Simulation summary

formula & space group & functional & bulk elastic modulus [GPa] & expt. \\
\hline
C₅HB₂N₂ & R-3m & r2SCAN+rVV10 & 148 & - \\
MnFe₃B₃ & Pnma & r2SCAN meta-GGA & 238 & - \\
CsCu2F6 & I41/amd & r2SCAN+rVV10 & 72 & - \\
MgAlON & Pca21 & r2SCAN meta-GGA & 161 & - \\
Zr₅CSb₃ & P6₃/mcm & r2SCAN meta-GGA & 123 & - \\
LiNbCrB₆ & P6₃/mmc & r2SCAN meta-GGA & 220 & - \\
MnSiO3 & P21/c & r2SCAN+U & 83 & bulk modulus = 102 GPa (clinopyroxene P21/c) \\
Na2TeI6 & Fddd & r2SCAN+rVV10 & 10 & - \\
Ti₃CrRu₈GaGe₃ & Pm-3m & r2SCAN meta-GGA & 246 & - \\
Zr6O2N & Pnnm & r2SCAN meta-GGA & 168 & - \\
CsFeO₂ & P2₁2₁2₁ & r2SCAN+U & 50 & - \\
W₃MnCo₄B₄ & Pm & r2SCAN meta-GGA & 305 & - \\